Computed values

We ran rev-vdW-DF2 on the reaction (CH3)2NNH2* → CH3N(CH2)NH2* + H* on Rh(111) precovered with 1.9 acac per nm² (1.57 nm² cell, acac: acetylacetonate) (remark: the barrier may be too high, as the path starts above the reactants' lowest state) and found that its C-H bond length in the transition state (breaking bond) is 1.57 Å, its ν‡ (magnitude of the imaginary frequency, fixed slab) is 889 cm⁻¹, its net adsorbate charge at the transition state from Bader analysis is 0.35 e and its ZPE correction to E$_{a}$,fwd is -0.19 eV.